First-principles data

At the r2SCAN+rVV10 level, the etch step (*Si)(*SiH)2Si• + SF6(g) → (*Si)(*SiH)2SiF + SF5(g) (the dangling bond taking F from SF6) on (110)-oriented silicon in which every top surface atom carries one H atom (simulation cell of 1.25 nm²) shows a change Δp in the outward component of the cell's electric dipole moment from the starting surface to the activated complex of -0.22 e Å, a Hirshfeld charge on the reacting Si atom at the transition state of 0.08 e, a Hirshfeld charge on the reacting S atom at the transition state of 0.61 e, a Hirshfeld charge on the reacting F atom at the transition state of -0.14 e and a Δμ⊥ per cell (outward positive, post-step minus pre-step surface, any gas product gone) of -0.09 e Å. According to r2SCAN+rVV10, the etch step (*Ge)2Ge(OH)2 + H2O(g) → (*Ge)Ge(OH)3 + *GeH (H2O breaking the Ge-Ge back bond; once the site has reacted with 1 H2O) on H/Ge(100)-(2×1) with H-Ge-Ge-H dimers (simulation cell of 1.28 nm²) has a change Δp in the outward component of the cell's electric dipole moment from the starting surface to the activated complex of 0.06 e Å, a Hirshfeld charge on the reacting O atom at the transition state of -0.19 e, a Hirshfeld charge on the reacting H atom at the transition state of 0.03 e and an outward dipole moment of the cell with the products adsorbed, relative to the unreacted surface of -0.10 e Å. According to r2SCAN+rVV10, the etch step (*NH)2(*O)SiF + HF(g) + HF(g) → (*NH)2SiF2 + *OH + HF(g) (HF breaking the Si-O back bond, with a second HF as the proton's relay; NH in place of two of the site's O neighbours) on SiO2(101) surface in the α-cristobalite phase with a silanol number of 4.9 OH/nm² (single silanols) (simulation cell of 1.63 nm²) has a Δμ⊥ per cell (outward positive, post-step minus pre-step surface, any gas product gone) of 0.20 e Å.